Calculated properties

formula; symmetry; functional; result
ScGeBO5; P63/mmc, no. 194; DFT (r2SCAN); "density 3.98 g cm⁻³; E_hull (compound itself excluded from the hull) 283 meV atom⁻¹; cohesive energy E_c 5.98 eV atom⁻¹"
Co2Zr2TaN5; C2/m; DFT (r2SCAN); "density 8.24 g cm⁻³; E_hull (compound itself excluded from the hull) 104 meV atom⁻¹; cohesive energy E_c 6.35 eV atom⁻¹"
Mn5PtAs2; P4/nmm, no. 129; r²SCAN+rVV10; "density 8.28 g cm⁻³; E_hull (compound itself excluded from the hull) 20 meV atom⁻¹; cohesive energy E_c 4.15 eV atom⁻¹; D(E_F) 0.36 per eV per atom"
Sn3P2; R-3m; rev-vdW-DF2; "density 5.77 g cm⁻³; E_hull (compound itself excluded from the hull) 8 meV atom⁻¹; D(E_F) 0.28 per eV per atom"